First-principles data

According to MACE-MPA-0 (machine-learned potential), W2GaC (space group R3m) has a min. optical phonon freq. at Γ (imag. as negative) of 84.84 cm-1.
According to r2SCAN+SOC, dibismuth triselenide (space group P2_1/m) (-4.5% biaxial strain in (100), no Poisson relaxation) has a strain-induced change in total energy of 31.85 meV atom⁻¹ and an average in-plane normal stress (+ tensile, − compressive) of -3.918 GPa.
According to WC, Sr2CaSnTe2Se2 (space group P2/m) (remark: doubtful) has a m_e* of 0.36 mₑ.
At the DSH+SOC level, Ba3Sb2O8 (space group R-3m) shows a computed band-gap energy of 6.36 eV.